First-principles data

Formula & Case & Method & Remark & pre-reactive complex energy relative to the separated reactants (free molecule and empty glass) [eV] \\
\hline
a-Si:H with 10 at.% H (H$_{12}$Si$_{108}$ model) & reaction Si-Si + HCl → Si-Cl + H-Si of one molecule with one Si-Si bond, at one typical 2.29 Å bond, attacked Si bonded to 1 H and 3 Si, leaving Si bonded to 4 Si at 103°, 113° and 123° to the bond & r²SCAN on r²SCAN+rVV10 geometries & not checked against measurements; a learned potential made the glass; some cells of the glass have a lower form & 1.17 \\
a-SiO$_{2}$ with a low mass density & reaction Si-O + NH3 → Si-NH2 + H-O of one molecule with one Si-O bond, single typical site: bond length 1.63 Å, Si under attack with 4 O neighbors, departing O with 2 Si neighbors and a bond angle of 136° & r²SCAN+rVV10 & not checked against measurements; the glass is a bond-switching model & -0.06 \\
amorphous Si2N2O & reaction Si-O + CH3OH → Si-OCH3 + H-O of one molecule with one Si-O bond, at one 1.64 Å bond picked as typical, with the attacked Si bonded to 1 O and 3 N, and the leaving O to 2 Si at an angle of 114° to the bond & PBE0-D3(BJ) on r²SCAN+rVV10 geometries & not checked against measurements; a learned potential made the glass; other bonds change too & 1.29 \\
amorphous-phase Nb$_{2}$O$_{5}$ & reaction Nb-O + H2S → Nb-SH + H-O of one molecule with one Nb-O bond, single typical site: bond length 1.94 Å, Nb under attack with 7 O neighbors, departing O with 2 Nb neighbors and a bond angle of 166° & PBE0-D3(BJ) on r²SCAN+rVV10 geometries & not checked against measurements; a learned potential made the glass; the search is unsure in glasses with a metal & 0.32 \\
a-SiCN:H with 21 at.% H (modeled as Si$_{46}$N$_{32}$C$_{26}$H$_{28}$) & reaction Si-N + HCl → Si-Cl + H-N of one molecule with one Si-N bond, single representative site, d(Si–N) = 1.73 Å, attacked Si coordination: 2 N + 2 C, leaving N coordination: 3 Si, ∠Si–N–Si = 121° and 122° to the breaking bond & PBE0-D3(BJ) on r²SCAN+rVV10 geometries & not checked against measurements; the glass is a bond-switching model; this glass's gap and easiest reactions may be those of defects & 0.81 \\
phosphosilicate glass with one P to eight Si (modelled as Si32P4O74) & reaction P=O + H2 → P(H)-OH of one molecule with one P=O bond, at one 1.45 Å bond picked as typical, with the attacked P bonded to O at 1.45, O at 1.57, O at 1.58 and O at 1.58 Å, and the double bond's O to 1 P & r²SCAN on r²SCAN+rVV10 geometries & not checked against measurements; the glass is a bond-switching model & -0.02 \\
Si$_{28}$B$_{6}$P$_{4}$O$_{75}$ glass (a borophosphosilicate with Si, B and P in the atomic proportions 14:3:2) & reaction Si-O + H2S → Si-SH + H-O of one molecule with one Si-O bond, single typical site: bond length 1.62 Å, Si under attack with 4 O neighbors, departing O with 2 Si neighbors and a bond angle of 143° & r²SCAN on r²SCAN+rVV10 geometries & not checked against measurements; the glass is a bond-switching model & 0.73 \\
amorphous-phase Si$_{4}$O$_{5}$N$_{2}$ & reaction Si-O + HCl → Si-Cl + H-O of one molecule with one Si-O bond, representative scissile bond of 1.64 Å, attacked Si center bearing 3 O and 1 N, departing O 2-fold coordinated by Si with a bond angle of 117° & r²SCAN+rVV10 & not checked against measurements; a learned potential made the glass & 0.86 \\
OSG (SiCOH) with a Si-CH$_{2}$-Si to Si-O-Si ratio of 1:3 (Si$_{32}$C$_{16}$O$_{48}$H$_{32}$ cell) & reaction Si-O + CH3OH → Si-OCH3 + H-O of one molecule with one Si-O bond, representative scissile bond of 1.62 Å, attacked Si center bearing 3 O and 1 C, departing O 2-fold coordinated by Si with a bond angle of 133° & r²SCAN on r²SCAN+rVV10 geometries & not checked against measurements; the glass is a bond-switching model & -0.37 \\
amorphous-phase Al$_{3}$O$_{3}$N & reaction Al-N + H2 → Al-H + H-N of one molecule with one Al-N bond, one 1.93 Å Al–N bond chosen for a low-energy product, attacked Al bonded to 2 O + 2 N, leaving N bonded to 4 Al, its other bonds at 100°, 107° and 107° to the reacting bond & r²SCAN on r²SCAN+rVV10 geometries & not checked against measurements; a learned potential made the glass; other bonds change too; the search is unsure in glasses with a metal & 1.41 \\
amorphous-phase Ta$_{3}$N$_{5}$ & reaction Ta-N + CH3OH → Ta-OCH3 + H-N of one molecule with one Ta-N bond, at one 2.11 Å bond chosen for a low-lying TS, where the attacked Ta has 6 N neighbors and the leaving N has 4 Ta, at 95°, 119° and 148° to the bond & r²SCAN on r²SCAN+rVV10 geometries & not checked against measurements; a learned potential made the glass; other bonds change too; the search is unsure in glasses with a metal & 1.12 \\
amorphous LaAlO3 & reaction La-O + H2 → La-H + H-O of one molecule with one La-O bond, at one 2.22 Å bond picked for a low product, with the attacked La bonded to 6 O, and the leaving O to 3 La at angles of 118° and 127° to the bond & r²SCAN on r²SCAN+rVV10 geometries & not checked against measurements; a learned potential made the glass; the search is unsure in glasses with a metal & 0.17 \\
amorphous CaMgSi2O6 & reaction Ca-O + H2 → Ca-H + H-O of one molecule with one Ca-O bond, at one 2.31 Å bond picked for a low transition state, with the attacked Ca bonded to 6 O, and the leaving O to 1 Si and 2 Ca at angles of 108° and 132° to the bond & rev-vdW-DF2 on r²SCAN+rVV10 geometries & not checked against measurements; a learned potential made the glass; the search is unsure in glasses with a metal & 0.05 \\
amorphous silicon nitride with excess silicon and 13 at.% incorporated H (SiN:H, simulated as Si$_{52}$N$_{56}$H$_{16}$) & reaction Si-N + HCl → Si-Cl + H-N of one molecule with one Si-N bond, at one 1.76 Å bond selected for its low-energy transition state, attacked Si coordinated to 3 N and 1 Si, leaving N to 3 Si at 106° and 117° to that bond & PBE0-D3(BJ) on r²SCAN+rVV10 geometries & not checked against measurements; the glass is a bond-switching model & -0.48 \\
amorphous GeSe & reaction Ge-Ge + HCl → Ge-Cl + H-Ge of one molecule with one Ge-Ge bond, at one 2.52 Å bond picked as typical, with the attacked Ge bonded to 4 Ge, and the leaving Ge to 2 Se and 2 Ge at angles of 85°, 114° and 120° to the bond & PBE0-D3(BJ) on r²SCAN+rVV10 geometries & not checked against measurements; a learned potential made the glass & 0.48 \\
a-SiC:H (42 at.% H, Si$_{40}$C$_{44}$H$_{60}$) & reaction Si-Si + CH3OH → Si-OCH3 + H-Si of one molecule with one Si-Si bond, at one representative 2.47 Å bond, attacked Si coordinated to 3 C and 1 Si, leaving Si coordinated to 3 C and 1 Si at 101°, 110° and 119° to that bond & rev-vdW-DF2 on r²SCAN+rVV10 geometries & not checked against measurements; the glass is a bond-switching model & 2.05 \\
x = 1.75 composition of a-SiOₓ modeled by Si$_{40}$O$_{70}$ & reaction Si-O + HCl → Si-Cl + H-O of one molecule with one Si-O bond, for a single 1.65 Å bond selected for its low transition-state energy, attacked Si coordinated by 3 O and 1 Si, leaving O by 2 Si, Si–O–Si angle 135° & r²SCAN on r²SCAN+rVV10 geometries & not checked against measurements; the glass is a bond-switching model & -0.05 \\
amorphous-phase TiSi$_{2}$O$_{6}$ & reaction Ti-O + NH3 → Ti-NH2 + H-O of one molecule with one Ti-O bond, at one 1.82 Å bond in a linkage with Ti–O–Si angle 140°, chosen for a low saddle-point energy, nearest neighbours 6 O for the attacked Ti and 1 Si plus 1 Ti for the leaving O & r²SCAN on r²SCAN+rVV10 geometries & not checked against measurements; a learned potential made the glass; other bonds change too; the search is unsure in glasses with a metal & -0.75 \\
amorphous ZrSiO4 & reaction Zr-O + NH3 → Zr-NH2 + H-O of one molecule with one Zr-O bond, at one 1.98 Å bond picked for a low transition state, with the attacked Zr bonded to 6 O, and the leaving O to 2 Zr at an angle of 103° to the bond & rev-vdW-DF2 on r²SCAN+rVV10 geometries & not checked against measurements; a learned potential made the glass; other bonds change too; the search is unsure in glasses with a metal & -1.05 \\
amorphous-phase MgSiO$_{3}$ & reaction Si-O + H2 → Si-H + H-O of one molecule with one Si-O bond, one bond selected for low product energy, r = 1.62 Å, CN(attacked Si) = 4 O, CN(leaving O) = 1 Si + 2 Mg, angles to the bond at the leaving atom 91° and 170° & r²SCAN+rVV10 & not checked against measurements; a learned potential made the glass; other bonds change too; the search is unsure in glasses with a metal & 0.58 \\
amorphous-phase ZrO$_{2}$ & reaction Zr-O + H2S → Zr-SH + H-O of one molecule with one Zr-O bond, scission of a representative 2.04 Å bond, with 6 O around the attacked zirconium and 3 Zr around the leaving oxygen, whose other bonds lie 106° and 142° from it & rev-vdW-DF2 on r²SCAN+rVV10 geometries & not checked against measurements; a learned potential made the glass; other bonds change too; the search is unsure in glasses with a metal & 2.15 \\
amorphous-phase GeS$_{2}$ & reaction Ge-S + HCl → Ge-Cl + H-S of one molecule with one Ge-S bond, single typical site: bond length 2.21 Å, Ge under attack with 4 S neighbors, departing S with 2 Ge neighbors and a bond angle of 98° & PBE0-D3(BJ) on r²SCAN+rVV10 geometries & not checked against measurements; a learned potential made the glass & 0.16 \\
Si$_{30}$C$_{10}$O$_{55}$H$_{30}$ model of organosilicate glass (SiCOH) with a methyl-to-silicon ratio of 1:3 & reaction Si-O + CH3OH → Si-OCH3 + H-O of one molecule with one Si-O bond, for cleavage of one 1.62 Å bond selected for a low transition-state energy, where the attacked Si has 4 O neighbors and the departing O has 2 Si neighbors, with an Si–O–Si angle of 122° & rev-vdW-DF2 on r²SCAN+rVV10 geometries & not checked against measurements; the glass is a bond-switching model & -0.58 \\
amorphous-phase HfSiO$_{4}$ & reaction Si-O + CH3OH → Si-OCH3 + H-O of one molecule with one Si-O bond, at one 1.6 Å bond of the attacked SiO4 unit, selected for low transition-state energy, the leaving O bridging 1 Si and 1 Hf at an angle of 151° & r²SCAN+rVV10 & not checked against measurements; a learned potential made the glass; other bonds change too; the search is unsure in glasses with a metal & -1.12 \\